MACE-MPA-0+D3(BJ) (machine-learned potential) gives ordered Al0.5In0.5GaZnO4 (No. 12) a bulk modulus of 170 GPa.
SCAN gives MoSSe (No. 44) a calculated minimum vertical band gap of 1.457 eV.